Simulation summary

OH-terminated α-cristobalite SiO2(101) with 4.9 single Si-OH groups per nm², band of the Si-O stretch of OH bonded to Si (one mode per cell) at the reacting site after the step O-HfCl3* + MeOH → O-HfCl2(OMe)* + HCl (earlier: HfCl4 binds at O-H and loses Cl as HCl), computational cell 1.6 nm² in area by rev-vdW-DF2 (remark: the product may have lower forms) → mean length of the bonds involved in the stretch 1.628 Å